First-principles data

YRuSi (P4/nmm) by r²SCAN => crystallographic density D_x 6.30 g/cm³, energy above the lowest-energy combination of other phases -29 meV per atom, cohesive energy 5.91 eV atom⁻¹, total density of states (TDOS) at E_F 0.58 per eV per atom